DFT results

DFT (LDA) gives rhombohedral PbZnTe2 (space group R-3m, No. 166) (at 4 GPa) a near-Fermi-level density of states (DOS, window half-width ≈ 0.2 eV) of 0.208 states/eV per atom and an avg. Fermi velocity vF of 6.729 10⁵ m/s. DFT (LDA) predicts that rhombohedral PbSi4C2Ge3 (space group R3m, No. 160) (+1.2% biaxial strain in the (0001) plane) has a near-Fermi-level density of states (DOS, window half-width ≈ 0.2 eV) of 0.218 states/eV per atom. DFT (PBEsol) gives Mg2CuZnO4 (space group Amm2) a near-Fermi-level density of states (DOS, window half-width ≈ 0.2 eV) of 0.479 states/eV per atom, a spin polarization ratio near the Fermi energy of -88.47 % and a largest on-site spin moment of 0.580 μB. WC gives cubic Cd (cadmium metal) (space group Fm-3m, No. 225) a near-Fermi-level density of states (DOS, window half-width ≈ 0.2 eV) of 0.350 states/eV per atom, an elastic constant C11 of 91.77 GPa, an elastic constant C12 of 48.85 GPa and an elastic constant C44 of -1.14 GPa. DFT (r2SCAN) predicts that tetragonal HgGeF6 (space group P4/mmm, No. 123) has a near-Fermi-level density of states (DOS, window half-width ≈ 0.2 eV) of 0.104 states/eV per atom. DFT (r2SCAN) gives L10 TiGa (space group P4/mmm) a near-Fermi-level density of states (DOS, window half-width ≈ 0.2 eV) of 0.617 states/eV per atom and an avg. Fermi velocity vF of 4.703 10⁵ m/s. DFT (PBEsol) gives TiMo (space group Cmmm) (+3.6% shear strain between [100] and [010]) a near-Fermi-level density of states (DOS, window half-width ≈ 0.2 eV) of 1.137 states/eV per atom, an avg. Fermi velocity vF of 4.619 10⁵ m/s, an energy relative to the unstrained structure of 2.895 meV per atom and a σ_shear of 1.786 GPa. DFT (PBE) predicts that orthorhombic FeNiB2 (space group Amm2, No. 38) (-2.4% uniaxial strain along [010]) has a near-Fermi-level density of states (DOS, window half-width ≈ 0.2 eV) of 0.413 states/eV per atom, an avg. Fermi velocity vF of 3.159 10⁵ m/s, a spin polarization ratio near the Fermi energy of 11.76 % and a largest on-site spin moment of 0.939 μB. BLYP predicts that monoclinic Co2Pt2PdNi (space group C2/m, No. 12) (+0.5% biaxial strain in the (001) plane) has a near-Fermi-level density of states (DOS, window half-width ≈ 0.2 eV) of 1.107 states/eV per atom, a spin polarization ratio near the Fermi energy of -63.15 % and a largest on-site spin moment of 1.904 μB. DFT (PBEsol) predicts that rhombohedral PtCuOSe (space group R3m, No. 160) (-1.5% biaxial strain in the (10-10) plane, other dimensions held) has a near-Fermi-level density of states (DOS, window half-width ≈ 0.2 eV) of 0.602 states/eV per atom, an energy relative to the unstrained structure of 8.133 meV per atom and a half-trace of the in-plane stress tensor (compression negative) of -6.316 GPa. DFT (PBEsol) gives CoNiCu2 (space group Pmm2) (+1.5% uniaxial strain along [001], other dimensions held) a near-Fermi-level density of states (DOS, window half-width ≈ 0.2 eV) of 1.082 states/eV per atom, an avg. Fermi velocity vF of 2.437 10⁵ m/s, a spin polarization ratio near the Fermi energy of -63.32 % and a largest on-site spin moment of 1.679 μB. GFN1-xTB (tight binding) gives tetragonal ordered Zr0.5Ti0.5Se2 (space group I-4m2, No. 119) (+1.5% uniaxial strain along [100]) a near-Fermi-level density of states (DOS, window half-width ≈ 0.2 eV) of 0.528 states/eV per atom, an energy relative to the unstrained structure of 2.507 meV per atom and an axial stress under uniaxial loading (tensile positive) of 2.255 GPa.